r2SCAN+U fit to orders gives Li2VF6 (P42/mnm) (transition: Curie) a θCW (fit to energies of magnetic configurations) of 1 K. r²SCAN predicts that Ca2Ni6P5 (I4/mmm) has a G of 78 GPa and a modulus of elasticity of 197 GPa. r2SCAN+U predicts that V10SrO15 (Cmce, No. 64) has a density of 5.00 g cm⁻³ and a decomposition energy (negative if stable) of -17 meV per atom. r²SCAN gives AuIrTh2 (R-3m, No. 166) a density of 13.22 g cm⁻³, a decomposition energy (negative if stable) of 33 meV per atom, a cohesive energy Ec of 6.51 eV per atom and a Fermi-level density of states of 0.69 per eV per atom. r²SCAN predicts that the (10-10) face of InCu3 (P6_3/mmc, No. 194) has an E_surf of 0.98 J/m2. r²SCAN predicts that Ni7Mn (Fm-3m, No. 225) has a G of 104 GPa and a modulus of elasticity of 266 GPa. r²SCAN gives BiNa3O4 (P2/c, No. 13) a density of 5.51 g cm⁻³, a decomposition energy (negative if stable) of -73 meV per atom and a cohesive energy Ec of 3.63 eV per atom. PBEsol against the same mixture relaxed again gives Zr4Ir (I4/m) (compare: mixture) a PBEsol energy relative to the mixture of competing phases of 17 meV per atom. r²SCAN gives PtK2Te2 (Immm, No. 71) a computed energy gap of 1.01 eV. r²SCAN gives Al2Ca5Si3O14 (C2/c, No. 15) a density of 3.74 g cm⁻³, a decomposition energy (negative if stable) of 57 meV per atom and a cohesive energy Ec of 6.24 eV per atom. r²SCAN predicts that CoMgGe (P4/nmm, No. 129) has a G of 57 GPa and a modulus of elasticity of 141 GPa. r²SCAN predicts that Cu9Mn3La2As7 (P-6, No. 174) has a bulk modulus B0 of 101 GPa. HSE predicts that HfSe3 (P21/m) has a computed Eg^dir of 1.00 eV and a computed electronic band gap Eg with SOC included of 0.47 eV. Measurements on it find an optical gap of 1.02 eV (ZrSe3 type, diffuse reflectance spectroscopy). r2SCAN+rVV10 gives ordered MgTe0.25Se0.75 (R3m, No. 160) a cell volume per atom of 27.8 A^3/atom. r²SCAN gives monticellite (CaMgSiO4) (Pnma) a heat of formation of -3.22 eV per atom. When it is measured, the formation enthalpy is -528.7 kcal/mol (monticellite, single crystal, 298 K). r²SCAN predicts that the (0001) face of CsClO3 (cesium chlorate) (R3m, No. 160) has an E_surf of 0.15 J/m2. r²SCAN predicts that the (100) face of IrSb2 (P2_1/c, No. 14) has an ionization potential of 4.81 eV. r2SCAN+rVV10 predicts that Sb8S3 (R-3m) has a total magnetic moment per atom of 0.00 Bohr magnetons per atom. r²SCAN predicts that RuMoV2 (Fm-3m, No. 225) has a density of 9.02 g cm⁻³, a decomposition energy (negative if stable) of -25 meV per atom, a cohesive energy Ec of 5.63 eV per atom and a Fermi-level density of states of 0.34 per eV per atom. r²SCAN predicts that Fe6CoGe (R-3m) has a μ_0M (r2SCAN) of 2.12 T, a magnetocrystalline anisotropy field from self-consistent r2SCAN calculations of 1.0 T, a theoretical maximum BH product from self-consistent r2SCAN calculations of 890 kJ/m³ and a κ (magnetic hardness, r2SCAN, self-consistent) of 0.48. GGA-PBEsol predicts that MnP-type rhodium germanide has a G of 63 GPa and a modulus of elasticity of 170 GPa. r²SCAN predicts that Sc3P (Cmcm) (no spin) has a cell volume per atom of 20.6 A^3/atom. r2SCAN+rVV10 predicts that scheelite-type BiLiF4 has a heat of formation of -2.84 eV per atom. GGA-PBEsol gives Mo4Co2C (Fd-3m) a density of 9.82 g cm⁻³, a decomposition energy (negative if stable) of 10 meV per atom and a Fermi-level density of states of 1.02 per eV per atom.